Computed values

When monoclinic Cd3ZnSe2Te2 (space group No. 6) is calculated with r²SCAN, the lattice parameter a is 7.244 Å, the lattice parameter b is 4.402 Å and the lattice parameter c is 7.597 Å.
When hexagonal Mg9Si5 (space group No. 176) is calculated with optPBE-vdW (remark: doubtful: it includes the strain energy of another functional's geometry), the heat of formation is -0.14 eV/atom.